{"formula": "ordered HfSSe0.5Te0.5", "sg": "P3m1, trigonal", "case": "Lu dopant on a Hf site (6-fold site), 1 of 8 replaced", "xc": "r²SCAN+D3(BJ)", "unit cell dimension a [Å]": 3.747, "c lattice constant [Å]": 12.35, "mean distance between the dopant and its 6 nearest neighbours [Å]": 2.697, "per-atom volume change ΔV/V0 [%]": -0.258}
{"formula": "HfNbAlC", "sg": "P-3m1, trigonal", "xc": "PBE", "unit cell dimension a [Å]": 3.199, "c lattice constant [Å]": 14.14}
{"formula": "Mg6CrZnO8", "sg": "P4/mmm, tetragonal", "xc": "PBEsol", "unit cell dimension a [Å]": 4.248, "c lattice constant [Å]": 8.462}
{"formula": "lithium gallium oxide", "sg": "P4/mmm, tetragonal", "xc": "PBE", "unit cell dimension a [Å]": 2.999, "c lattice constant [Å]": 3.848, "mass per unit volume [g/cm^3]": 5.213, "mean nearest-neighbor separation [Å]": 1.924, "minimum nearest-neighbour distance [Å]": 1.924, "measured": "LiGaO2 (orthorhombic, class 2mm, Pna21): density 4.19 g/cm³"}
{"formula": "Heusler LiAg2In", "case": "Ga dopant on a Li site, 1 of 8 replaced", "xc": "PBEsol", "unit cell dimension a [Å]": 6.490, "mean distance between the dopant and its 8 nearest neighbours [Å]": 2.787, "per-atom volume change ΔV/V0 [%]": 0.601}
{"formula": "ordered AlAs0.5Sb0.5", "sg": "P3m1, trigonal", "xc": "r2SCAN", "unit cell dimension a [Å]": 4.180, "c lattice constant [Å]": 6.902, "mass per unit volume [g/cm^3]": 3.985, "mean nearest-neighbor separation [Å]": 2.522, "average distance between Al and its 4 nearest neighbours [Å]": 2.571}
{"formula": "Hf3S4Se2", "sg": "Cm, monoclinic", "case": "Bi dopant on a Se site (site 2 of 2), 1 of 6 replaced", "xc": "PBE+D3(BJ)", "unit cell dimension a [Å]": 13.58, "b-axis lattice constant [Å]": 3.604, "c lattice constant [Å]": 8.732, "mean distance between the dopant and its 3 nearest neighbours [Å]": 3.030, "per-atom volume change ΔV/V0 [%]": 1.490}
{"formula": "Pb4S3Se", "sg": "R-3m", "xc": "PBEsol", "unit cell dimension a [Å]": 4.203, "c lattice constant [Å]": 41.17}